{"compound": "rhombohedral MgTe (magnesium telluride)", "space_group": "R3m", "method": "r2SCAN+rVV10 shifted to the HSE06 gap", "energy at which direct absorption first reaches 1 per micrometre [eV]": 3.38, "computed offset of the absorption onset above the band gap [eV]": 0.03, "energy at which direct absorption first reaches 10 per micrometre [eV]": 4.29, "direct optical absorption coefficient α at λ = 589 nm [per μm]": 0.00, "maximum theoretical PV efficiency for a 0.5-micrometer-thick absorber (direct absorption only) [%]": 1.7}
{"compound": "orthorhombic Lu₂O₂(CO₃) (lutetium oxycarbonate)", "space_group": "Fmm2", "method": "r2SCAN shifted to the HSE06 gap", "energy at which direct absorption first reaches 1 per micrometre [eV]": 6.12, "computed offset of the absorption onset above the band gap [eV]": 0.21, "energy at which direct absorption first reaches 10 per micrometre [eV]": 7.26, "direct optical absorption coefficient α at λ = 589 nm [per μm]": 0.00, "maximum theoretical PV efficiency for a 0.5-micrometer-thick absorber (direct absorption only) [%]": 0.0}
{"compound": "Cs4K3LiBr8", "space_group": "R-3m", "method": "r2SCAN+rVV10 shifted to the HSE06 gap", "energy at which direct absorption first reaches 1 per micrometre [eV]": 5.38, "computed offset of the absorption onset above the band gap [eV]": 0.04, "energy at which direct absorption first reaches 10 per micrometre [eV]": 6.15, "direct optical absorption coefficient α at λ = 589 nm [per μm]": 0.00, "maximum theoretical PV efficiency for a 0.5-micrometer-thick absorber (direct absorption only) [%]": 0.0}
{"compound": "orthorhombic ordered In₁.₅Al₀.₅F₃", "space_group": "Immm", "method": "r2SCAN shifted to the HSE06 gap", "energy at which direct absorption first reaches 1 per micrometre [eV]": 3.95, "computed offset of the absorption onset above the band gap [eV]": 0.42, "energy at which direct absorption first reaches 10 per micrometre [eV]": 4.07, "direct optical absorption coefficient α at λ = 589 nm [per μm]": 0.00, "maximum theoretical PV efficiency for a 0.5-micrometer-thick absorber (direct absorption only) [%]": 0.0}
{"compound": "monoclinic C₅H₅F₃N₂O₃", "space_group": "P2₁/c", "method": "r2SCAN+rVV10 shifted to the HSE06 gap", "energy at which direct absorption first reaches 1 per micrometre [eV]": 4.55, "computed offset of the absorption onset above the band gap [eV]": 0.02, "energy at which direct absorption first reaches 10 per micrometre [eV]": 4.60, "direct optical absorption coefficient α at λ = 589 nm [per μm]": 0.00, "maximum theoretical PV efficiency for a 0.5-micrometer-thick absorber (direct absorption only) [%]": 0.0}
{"compound": "orthorhombic HoMoNa₂O₈P", "space_group": "Ibca", "method": "r2SCAN shifted to the HSE06 gap", "remark": "4f levels left out", "energy at which direct absorption first reaches 1 per micrometre [eV]": 5.78, "computed offset of the absorption onset above the band gap [eV]": 0.03, "energy at which direct absorption first reaches 10 per micrometre [eV]": 6.04, "direct optical absorption coefficient α at λ = 589 nm [per μm]": 0.00, "maximum theoretical PV efficiency for a 0.5-micrometer-thick absorber (direct absorption only) [%]": 0.0}
{"compound": "monoclinic rubidium potassium silver bromide Rb₃K₄AgBr₈", "space_group": "C2/m", "method": "r2SCAN+rVV10 shifted to the HSE06 gap", "energy at which direct absorption first reaches 1 per micrometre [eV]": 4.97, "computed offset of the absorption onset above the band gap [eV]": 0.74, "energy at which direct absorption first reaches 10 per micrometre [eV]": 5.66, "direct optical absorption coefficient α at λ = 589 nm [per μm]": 0.00, "maximum theoretical PV efficiency for a 0.5-micrometer-thick absorber (direct absorption only) [%]": 0.0}
{"compound": "monoclinic rubidium lead cobalt chloride RbPbCoCl₅", "space_group": "C2/c", "method": "r2SCAN+U+rVV10 shifted to the HSE06 gap", "energy at which direct absorption first reaches 1 per micrometre [eV]": 4.08, "computed offset of the absorption onset above the band gap [eV]": 0.08, "energy at which direct absorption first reaches 10 per micrometre [eV]": 5.43, "direct optical absorption coefficient α at λ = 589 nm [per μm]": 0.00, "maximum theoretical PV efficiency for a 0.5-micrometer-thick absorber (direct absorption only) [%]": 0.0}
{"compound": "LiSc(IO3)4", "space_group": "P-1", "method": "r2SCAN+rVV10 shifted to the HSE06 gap", "energy at which direct absorption first reaches 1 per micrometre [eV]": 4.94, "computed offset of the absorption onset above the band gap [eV]": 0.09, "energy at which direct absorption first reaches 10 per micrometre [eV]": 5.24, "direct optical absorption coefficient α at λ = 589 nm [per μm]": 0.00, "maximum theoretical PV efficiency for a 0.5-micrometer-thick absorber (direct absorption only) [%]": 0.0}
{"compound": "Ba2As3O6Br", "space_group": "P21/m", "method": "r2SCAN shifted to the HSE06 gap", "energy at which direct absorption first reaches 1 per micrometre [eV]": 4.95, "computed offset of the absorption onset above the band gap [eV]": 0.17, "energy at which direct absorption first reaches 10 per micrometre [eV]": 5.27, "direct optical absorption coefficient α at λ = 589 nm [per μm]": 0.00, "maximum theoretical PV efficiency for a 0.5-micrometer-thick absorber (direct absorption only) [%]": 0.0}
{"compound": "spiroffite-type Co₂O₈Te₃", "method": "r2SCAN+U shifted to the HSE06 gap", "energy at which direct absorption first reaches 1 per micrometre [eV]": 4.19, "computed offset of the absorption onset above the band gap [eV]": 0.15, "energy at which direct absorption first reaches 10 per micrometre [eV]": 4.66, "direct optical absorption coefficient α at λ = 589 nm [per μm]": 0.00, "maximum theoretical PV efficiency for a 0.5-micrometer-thick absorber (direct absorption only) [%]": 0.0}
{"compound": "Na3I2Cl", "space_group": "Immm", "method": "r2SCAN+rVV10 shifted to the HSE06 gap", "energy at which direct absorption first reaches 1 per micrometre [eV]": 4.85, "computed offset of the absorption onset above the band gap [eV]": 0.23, "energy at which direct absorption first reaches 10 per micrometre [eV]": 5.96, "direct optical absorption coefficient α at λ = 589 nm [per μm]": 0.00, "maximum theoretical PV efficiency for a 0.5-micrometer-thick absorber (direct absorption only) [%]": 0.0}
{"compound": "RbKGa2Cl8", "space_group": "R-3", "method": "r2SCAN+rVV10 shifted to the HSE06 gap", "energy at which direct absorption first reaches 1 per micrometre [eV]": 6.19, "computed offset of the absorption onset above the band gap [eV]": 0.04, "energy at which direct absorption first reaches 10 per micrometre [eV]": 6.62, "direct optical absorption coefficient α at λ = 589 nm [per μm]": 0.00, "maximum theoretical PV efficiency for a 0.5-micrometer-thick absorber (direct absorption only) [%]": 0.0}
{"compound": "Rb3Dy2ErS6", "space_group": "C2/m", "method": "r2SCAN+rVV10 shifted to the HSE06 gap", "remark": "4f levels left out", "energy at which direct absorption first reaches 1 per micrometre [eV]": 3.90, "computed offset of the absorption onset above the band gap [eV]": 0.70, "energy at which direct absorption first reaches 10 per micrometre [eV]": 3.96, "direct optical absorption coefficient α at λ = 589 nm [per μm]": 0.00, "maximum theoretical PV efficiency for a 0.5-micrometer-thick absorber (direct absorption only) [%]": 0.1}
{"compound": "AgCdInF6", "space_group": "P42nm", "method": "r2SCAN shifted to the HSE06 gap", "energy at which direct absorption first reaches 1 per micrometre [eV]": 3.74, "computed offset of the absorption onset above the band gap [eV]": 0.77, "energy at which direct absorption first reaches 10 per micrometre [eV]": 6.71, "direct optical absorption coefficient α at λ = 589 nm [per μm]": 0.00, "maximum theoretical PV efficiency for a 0.5-micrometer-thick absorber (direct absorption only) [%]": 0.9}
{"compound": "monoclinic Ag₂Br₅Sb", "space_group": "Cm", "method": "r2SCAN+rVV10 shifted to the HSE06 gap", "energy at which direct absorption first reaches 1 per micrometre [eV]": 3.23, "computed offset of the absorption onset above the band gap [eV]": 0.37, "energy at which direct absorption first reaches 10 per micrometre [eV]": 3.91, "direct optical absorption coefficient α at λ = 589 nm [per μm]": 0.00, "maximum theoretical PV efficiency for a 0.5-micrometer-thick absorber (direct absorption only) [%]": 2.5}